Simulation summary

Within PBE, Sn3Ge3As8 [R3] (-3% uniaxial strain along [0001]) is found to have a strain-induced change in total energy of 4.848 meV per atom and a σ (uniaxial, tension positive) of -1.778 GPa.
ε-AuSn2 (under biaxial strain of +1.5% in the (001) plane) was studied in PBE, where its DOS near EF (about ±0.4 eV) equals 0.398 states/eV per atom, its strain-induced change in total energy equals 3.491 meV per atom and its average in-plane normal stress (+ tensile, − compressive) equals 1.550 GPa.